{"compound": "gallium(III) nitride", "space_group": "P63mc, hexagonal", "system": "1/6⟨20-23⟩ partial dislocation, Burgers vector 1/6⟨2-203⟩, line along ⟨11-20⟩, fault plane (0001), core structure: 5/7 ring, with every atom fourfold, dipole array with cores 16 Å apart", "method": "r2SCAN", "remark": "not checked against measurements", "shortest Ga-N bond length at the N core [angstrom]": 1.86, "largest Ga–N bond distance at the N core [angstrom]": 2.09, "d(N-N) at the N core [angstrom]": 1.53}